Simulation summary

Task: estimate the GGA-PBEsol result for SrCoTeO5 (C2/c, No. 15).
Answer: lowest optical phonon at the zone centre (negative if imaginary) 18.19 cm⁻¹

Task: estimate the WC result for iridium substituting for zinc in cubic spinel ZnGa2O4 (1/4 substitution) (remark: doubtful: it includes the strain energy of another functional's geometry).
Answer: substitution energy 6.34 eV

Q: What does PBEsol+D3(BJ) give for Cs3Ag3As2 (R-3m, No. 166) (remark: doubtful)?
A: The mean electron effective mass is 0.51 electron masses.

Q: What does r²SCAN give for Cd3HgS4 (Amm2, No. 38)?
A: The lattice constant a is 4.174 Å, the lattice constant b is 8.340 Å, the lattice constant c is 11.78 Å, the density is 5.393 g/cm³, the mean distance to the nearest neighbour is 2.550 Å and the mean distance from S to its 4 nearest neighbours is 2.554 Å.

Task: estimate the r2SCAN+SOC result for Hf3PtCu2Zn3(10-10) surface (P-62m, No. 189) (5.9 Å slab) (remark: doubtful: it includes the strain energy of another functional's geometry).
Answer: surface energy 2.26 J/m²

Task: estimate the AM05+SOC result for La4Ce2CoSn2 (Amm2, No. 38).
Answer: density of states within about 0.4 eV of the Fermi level 2.633 states/eV per atom, largest spin moment on one atom 0.636 μB and largest orbital moment on one atom, in size 0.640 μB

Task: estimate the mTASK result for a neutral tellurium vacancy (4-fold site) in Cs2Te3 (Immm, No. 71) (35 atoms/cell) (remark: doubtful: the moment doesn't fit the electron count, so bands are partly filled on this k-mesh).
Answer: net spin moment of the cell 1.136 μB and largest spin moment on one atom 0.068 μB

Q: What does PET-OMat-S (machine-learned potential) give for BaSr3Mg4Ag4 (Amm2, No. 38)?
A: The shear modulus (Hill average) is 11.69 GPa, the Young's modulus (Hill average) is 30.64 GPa, the highest zone-centre vibration of the computed cell is 245.2 cm⁻¹, the energy of mixing from BaMgAg and SrMgAg in the I4/mmm structure is 0.728 meV/atom, the Poisson's ratio (Hill average) is 0.310 and the longitudinal speed of sound in a polycrystal is 3.131 km/s.

Q: What does HSE give for Ti3CN2(100) surface (P4/nmm, No. 129) (9.0 Å slab)?
A: The work function is 3.24 eV.

Q: What does PET-OMat-S (machine-learned potential) give for a neutral chlorine self-interstitial in MgMnBi2S4Cl2 (C2/m, No. 12) (30-atom host supercell, chemical potentials taken from the elemental phases) (remark: not the ground state)?
A: The formation energy is 0.29 eV.

Task: estimate the HSE result for YRu2AsP (Fmm2, No. 42).
Answer: volume 16.2 Å³ per atom

Q: What does r²SCAN give for HfZrBiSb(11-20) surface (P-3m1, No. 164) (8.2 Å slab)?
A: The mean distance to the nearest neighbour is 2.873 Å, the distance between the film's outermost nuclei is 7.151 Å and the shortest distance between two atoms is 2.789 Å.

Q: What does HSE give for the (100) surface of Ba2Cu2Cd2S5 (C2/m) (6.6 Å film)?
A: The ionization potential is 4.07 eV.

Task: estimate the r²SCAN result for zirconium substituting for calcium (10-fold site) in Ca3SiO (Imma, No. 74) (1/18 substitution).
Answer: lattice constant a 6.608 Å, lattice constant b 9.371 Å, lattice constant c 6.619 Å, mean distance from the doped site to its 2 nearest neighbours 2.216 Å and change in volume per atom -1.217 %

Task: estimate the GGA-PBEsol result for tin substituting for arsenic in PdAsO4 (I4_1md, No. 109) (1/6 substitution).
Answer: density of states within about 0.4 eV of the Fermi level 0.303 states/eV per atom

Task: estimate the r²SCAN result for TiVFeCo (F-43m, No. 216) (remark: doubtful).
Answer: lattice constant a 5.867 Å